DFT results

At the HSE12 level, Au2 Nb3 (I4/mmm, no. 139) shows a DOS within ~0.4 eV of E<sub>F</sub> of 0.451 states/eV per atom.